When HgMnSe2 (R-3m, No. 166) is calculated with r2SCAN+rVV10, the interband imaginary permittivity ε″ at 0.5 eV is 9.4, the interband imaginary permittivity ε″ at 0.75 eV is 21, the interband imaginary permittivity ε″ at 1 eV is 24, the interband imaginary permittivity ε″ at 1.25 eV is 24, the interband imaginary permittivity ε″ at 1.5 eV is 18 and the interband imaginary permittivity ε″ at 2 eV is 14.
We ran r2SCAN on MgTaTeO6 (P-31c) and found that its μ0M is 0.11 T and its degree of spin polarisation at the Fermi energy is 35 %.
In experiments on SiO2 (amorphous), the band gap is 8.8 eV (photoconductivity threshold taken as the gap). When CDO-type zeolite SiO2 (Cmcm, No. 63) is calculated with r2SCAN, the r2SCAN band gap without spin-orbit coupling is 6.28 eV.
We ran r2SCAN on Sc2Mg2AuHgZn2 (P-4m2) and found that its minimum Sc–Au interatomic distance is 2.85 Å, its minimum Sc–Zn interatomic distance is 2.85 Å, its minimum Mg–Au interatomic distance is 2.86 Å, its minimum Mg–Zn interatomic distance is 2.86 Å and its minimum Mg–Hg interatomic distance is 2.91 Å.